Simulation summary

* CGe4Si4Sn [Cm], under biaxial strain of +0.75% in the (100) plane: r2SCAN+SOC atomic volume 20.2 Å³/atom
* Ga2S3SeTl2 [R3m]: MACE-MPA-0 (machine-learned potential) (remark: doubtful: it includes the strain energy of another functional's geometry) ΔHf -0.32 eV/atom
* AlCoTi [P-62m]: r2SCAN ΔHf -0.48 eV/atom
* GaFeTa2O8 [Cm]: MACE-MPA-0 (machine-learned potential) atomic volume 13.1 Å³/atom
* NbO10Ta3 [P1], under uniaxial strain of +3% in the [100] direction: GW (G0W0@PBEsol) computed band gap 4.42 eV
* FeLa2NiSi4 [Amm2]: PET-OMat-S (machine-learned potential) ΔHf -0.69 eV/atom
* SbSe3Te [P21/m], at 6 GPa: HSE06 density of states within about 0.2 eV of the Fermi energy 0.120 states/eV per atom
* C15 Co2Ta [Fd-3m]: r2SCAN single-crystal elastic constant C44 126.2 GPa, maximum site-projected spin moment 1.502 Bohr magnetons, Voigt-Reuss-Hill Poisson ratio ν_VRH 0.304, isotropic aggregate VP 5.355 km/s, polycrystalline transverse sound velocity 2.841 km/s, ΘD (elastic) 403.8 K